Computed values

* CaIn2O4 in Cmcm: evGW@r2SCAN calculated band-gap energy 3.7 eV; vs experiment: CaIn2O4 (Pnma): band gap = 3.2 eV (powder, approximate, RuO2-loaded photocatalyst)
* orthorhombic BeCd2SeTe2 in Imm2, No. 44, (010) slab, 8.5 Å film: r²SCAN calculated band-gap energy 1.7 eV
* rhombohedral CuAlF6 in R-3, No. 148, (11-20) slab, 9.7 Å film: GGA-PBEsol (remark: doubtful: the gap is so narrow that the bands may be crossed or inverted) calculated band-gap energy 0.0 eV
* tetragonal Mg3BN3 in P4/mmm, No. 123, (110) slab, 6.5 Å film: GGA-PBEsol calculated band-gap energy 0.6 eV